## SnSiO4 [Pnc2]
rigid-ion Morse (force field) results
elastic Debye temperature: 661.6 K

## Cd2Zn4S3Se3 [Cm]
Stillinger-Weber (force field) results
elastic Debye temperature: 311.6 K

## CdSnMoO6 [P312]
PBE results
elastic Debye temperature: 342.8 K

## CuAu-I Al0.5Ga0.5As
PBEsol results
elastic Debye temperature: 352.7 K

## ordered In0.25Ga0.25Al0.5Sb [Cm]
MACE-MPA-0 (machine-learned potential) results
elastic Debye temperature: 230.6 K

## InGa4PSb4 [Cm]
PBEsol results
remark: doubtful
elastic Debye temperature: 258.8 K

## Zr3Si3N8 [R3]
PBEsol results
elastic Debye temperature: 570.3 K

## GdAlO3 [C2/m]
MACE-MPA-0 (machine-learned potential) results
elastic Debye temperature: 457.8 K

## ordered AlIn0.5Ga0.5O3 [R3]
MACE-MPA-0 (machine-learned potential) results
elastic Debye temperature: 647.8 K

## ordered Ba0.5Ca0.5SnO3 [Fm-3m]
rigid-ion Morse (force field) results
elastic Debye temperature: 535.4 K

## ScInAlGaO6 [R3]
PBEsol results
elastic Debye temperature: 596.9 K

## NaLiTaNbO6 [R3]
MACE-MPA-0 (machine-learned potential) results
elastic Debye temperature: 460.7 K